DFT results

## tetragonal Zr2Si (#140), Zr-rich by 0.2 at.%
r2SCAN + transition-state theory with r2SCAN vibrations results
remark: this method missed its lab check on diffusion in compounds; a lower path may exist
in-plane (basal) D_0 for net mass transport of Zr, non-tracer: 0.1 cm²/s